Simulation summary

Bi1 Sb1 Se3 (Pmn2_1, #31), sheet, 3 layers | HSE06+D3(BJ) | CBM effective mass: 0.24 mₑ
Mo1 O8 V1 W2 (Cmm2, #35), (010) facet, 10.2 Å film | r2SCAN | surface formation energy: 1.38 J/m^2
Ba2IrPtGe (P4/nmm) | r2SCAN | ΔHf: -0.73 eV/atom
PtPdTe2Se2 (Pc), I substituting for Te (next to 1 Pd, 2 Pt and 1 Se), 1 in 8 | PBEsol | cell parameter a: 6.378 Å | cell parameter along the b axis: 6.365 Å | length of lattice vector c: 6.383 Å | mean distance between the dopant and its 4 nearest neighbours: 2.869 Å | ΔV/V (per-atom volumes): 0.926 %
Sn3SbBi3 (P-1), Al substituting for Sn (site 2 of 3), 16.7% Al | HSE06 | density of states within about 0.4 eV of the Fermi energy: 0.431 states/eV per atom
MgHgS2 (Pmn21) | mBEEF | average volume per atom: 24.3 Å³/atom
Fe1 Pt4 (I4/m, #87), (100) facet, 6.1 Å film | PBEsol+SOC | density of states within about 0.2 eV of the Fermi energy: 1.169 states/eV per atom | largest on-site spin moment: 3.241 Bohr magnetons | largest magnitude of the atomic orbital moment μL: 0.069 Bohr magnetons
Mg1 P1 Sn1 (R-3m, #166), (0001) facet, 9.1 Å film | rVV10 | EA: 3.23 eV